r2SCAN+rVV10 run on La(001) on CaF2(110) (fluorite structure) finished: interfacial distance = 2.72 Å
r2SCAN+rVV10 run on WTe3O12 (R-3, #148) finished: formation energy from the elements = -1.33 eV atom⁻¹
r2SCAN+rVV10 run on CaO(100) covered by GeAsSe(001) finished: work of separation W_sep = 0.346 J/m2, shortest interatomic distance across the interface = 3.01 Å, dipole-induced potential shift at the interface = 0.473 eV
r2SCAN+rVV10 run on F-43m GaP(110) on P-4m2 Ga2AsP(100) [zincblende (110)] finished: work of separation W_sep = 2.07 J/m2, shortest interatomic distance across the interface = 2.35 Å, dipole-induced potential shift at the interface = 0.0269 eV
r2SCAN+rVV10 run on BaSnO3(100) covered by TiW(100) [bcc (100)] (remark: this method failed a lab check: work of separation) finished: work of separation W_sep = 3.48 J/m2
r²SCAN run on Mg2Zn3Si2O10 (C2221, #20) finished: atomic volume = 12.4 Å3/atom
r2SCAN with HSE06 band edges run on Tb/CdSe(0001) interface (remark: this method failed a lab check: a barrier's change between two contacts on one III–V crystal; this method failed a lab check: a barrier's change between two nitrides or other such compounds on Si or Ge; 4f levels left out) finished: n-type SBH = -0.548 eV, p-type SBH = 1.96 eV
r2SCAN+rVV10 run on GeSb2Te4(0001) covered by GaS(0001) finished: work of separation W_sep = 0.215 J/m2, shortest interatomic distance across the interface = 3.68 Å, dipole-induced potential shift at the interface = 0.00303 eV
r2SCAN+rVV10 run on CuCl(110) covered by ZnO(11-20) finished: work of separation W_sep = 0.581 J/m2, shortest interatomic distance across the interface = 1.89 Å, dipole-induced potential shift at the interface = -0.260 eV
r²SCAN run on Os/InP(001) interface finished: interface energy = 1.35 J/m2
r2SCAN+rVV10 run on Ba2SnO4(001) covered by TiN(100) finished: shortest interatomic distance across the interface = 1.86 Å, dipole-induced potential shift at the interface = 2.31 eV
r2SCAN+rVV10 run on AlAs(110) covered by CuAu3(110) finished: shortest interatomic distance across the interface = 2.55 Å, dipole-induced potential shift at the interface = 0.00659 eV
r2SCAN+rVV10 run on orthorhombic CaSnO3(010) covered by Pt(110), coincidence cell 4 finished: shortest interatomic distance across the interface = 2.06 Å, dipole-induced potential shift at the interface = 0.451 eV
r2SCAN+rVV10 with HSE06 band edges run on Li2O(111)/LiCoO2(0001) junction finished: valence band lineup (Li2O measured from LiCoO2) = 0.232 eV, conduction band lineup (Li2O measured from LiCoO2) = 2.65 eV [measured: the interface of Li2O with LiCoO2: valence band offset = 1.4 eV (in size, film, Li2O sputter-deposited on LiCoO2, XPS core levels)]
r2SCAN+rVV10 run on rock salt-structured MgO(001)–Pt(111) interface (remark: this method failed a lab check: a work of adhesion's change between two substrates) finished: work of separation W_sep = 1.02 J/m2, adhesion work (no more than twice the surface energy of the metal) = 1.02 J/m2, Young–Dupré contact angle = 121 degrees [measured: Pt on MgO: work of adhesion = 1.51 J/m² ((100) face, solid metal particles, ultrahigh vacuum, GISAXS particle shape)]
r2SCAN with HSE06 band edges run on Ga/ZnS(001) interface (remark: this method failed a lab check: a barrier's change between two contacts on one III–V crystal; this method failed a lab check: a barrier's change between two nitrides or other such compounds on Si or Ge) finished: n-type SBH = 1.12 eV, p-type SBH = 2.24 eV
r2SCAN+rVV10 with HSE06 band edges run on TiS3(10-1)/HfSe3(001) junction finished: valence band lineup (TiS3 measured from HfSe3) = 0.0675 eV, conduction band lineup (TiS3 measured from HfSe3) = 0.327 eV
r2SCAN+rVV10 run on Cd6OS5 (P-4m2, #115) finished: incompressibility = 69 GPa
r2SCAN with HSE06 band edges run on ScSi on Si(111) finished: n-type SBH = 0.400 eV, p-type SBH = 0.719 eV
r²SCAN run on NiTa4P (P4/nbm, #125) finished: formation energy from the elements = -0.63 eV atom⁻¹
r²SCAN run on AlBeCuSi2S7(10-10) (P61, #169) finished: surface energy γ = 0.39 J/m2
r2SCAN+rVV10 run on Ca3WO6(10-1) covered by BiSe2(100) finished: work of separation W_sep = 0.933 J/m2, shortest interatomic distance across the interface = 2.13 Å, dipole-induced potential shift at the interface = 0.584 eV
r2SCAN+rVV10 run on CaSe(100) covered by TiGe2(001) finished: shortest interatomic distance across the interface = 2.70 Å, dipole-induced potential shift at the interface = 1.14 eV
r2SCAN with HSE06 band edges run on PtSi/ZnS(001) interface (remark: this method failed a lab check: a barrier's change between two contacts on one III–V crystal; this method failed a lab check: a barrier's change between two nitrides or other such compounds on Si or Ge) finished: n-type SBH = 1.68 eV, p-type SBH = 1.68 eV
r2SCAN+rVV10 run on I41/amd Mo2N(001) on F-43m InAs(100) finished: shortest interatomic distance across the interface = 2.62 Å, dipole-induced potential shift at the interface = -1.81 eV
r2SCAN+rVV10 run on InGaO3(0001) covered by Al4C3(0001) finished: work of separation W_sep = 1.25 J/m2, shortest interatomic distance across the interface = 1.88 Å, dipole-induced potential shift at the interface = 0.563 eV
r2SCAN+rVV10 run on Cs2SnCl6(111) covered by Cs2PbCl6(111) finished: work of separation W_sep = 0.321 J/m2, shortest interatomic distance across the interface = 3.65 Å, dipole-induced potential shift at the interface = 0.0408 eV
a dielectric-dependent hybrid+SOC run on La0.5Bi0.5Al0.25Sc0.75O3/NaSbO3 on NaNbO3(001) (remark: this method failed a lab check: barrier for electrons) finished: conduction band lineup (NaSbO3 measured from La0.5Bi0.5Al0.25Sc0.75O3) = -1.77 eV
r2SCAN+rVV10 with HSE06 band edges run on film of In(110) on In2O3(100) (remark: this method failed a lab check: a barrier's change between two metals on one substrate) finished: n-type SBH = -0.331 eV, p-type SBH = 2.93 eV
r2SCAN+rVV10 with HSE06 band edges run on film of HfIr3(100) on CaS(100), coincidence cell 2 (remark: this method failed a lab check: a barrier's change between two metals on one substrate) finished: n-type SBH = 0.762 eV, p-type SBH = 2.63 eV
r2SCAN+rVV10 with HSE06 band edges run on WSe2(0001)/CsF(100) junction finished: valence band lineup (WSe2 measured from CsF) = 1.78 eV, conduction band lineup (WSe2 measured from CsF) = -4.15 eV
r2SCAN+rVV10 with HSE06 band edges run on film of Cs(100) on SrTiO3(100) (remark: this method failed a lab check: a barrier's change between two metals on one substrate) finished: n-type SBH = 0.113 eV, p-type SBH = 3.22 eV